Calculated properties

According to GGA-PBEsol, intermetallic GdCo5 (P6/mmm, No. 191) has a mean density of states in a window of roughly ±0.2 eV centred on EF of 1.633 states/eV per atom, an electron spin polarization in an energy window around EF of -74.73 % and a largest on-site spin moment of 6.649 μ_B.

At the vdW-DF-cx level, 1T-PtSe2 (-1.2% uniaxial strain along [1-100]) shows a mean density of states in a window of roughly ±0.2 eV centred on EF of 0.248 states/eV per atom.

At the vdW-DF-cx level, the zirconium tantalum niobium nitride ZrTaNb2N4 (R-3m, No. 166) (at 12 GPa) shows a mean density of states in a window of roughly ±0.2 eV centred on EF of 0.375 states/eV per atom.

According to r2SCAN+D3(BJ), NbMo3C2N2 (P3m1, No. 156) (+3.6% biaxial strain in the (0001) plane, other dimensions held) has a mean density of states in a window of roughly ±0.2 eV centred on EF of 0.299 states/eV per atom, a strain-induced change in total energy of 61.91 meV atom⁻¹ and an avg. in-plane stress (+ = tension) of 24.46 GPa.

At the LAK level, HfTa4C5 (C2/m) shows a mean density of states in a window of roughly ±0.2 eV centred on EF of 0.252 states/eV per atom.

According to optB88-vdW, Ir3NiGeSi3 (Pm, No. 6) has a mean density of states in a window of roughly ±0.2 eV centred on EF of 0.294 states/eV per atom.

At the GGA-PBE level, TiW2 (Fmmm) shows a mean density of states in a window of roughly ±0.2 eV centred on EF of 1.006 states/eV per atom and an average electron speed at the Fermi level of 4.441 10⁵ m/s.

At the DFT-LDA level, intermetallic Mn6RuPd (P-6m2, No. 187) (+1.5% biaxial strain in the (0001) plane) shows a mean density of states in a window of roughly ±0.2 eV centred on EF of 1.107 states/eV per atom.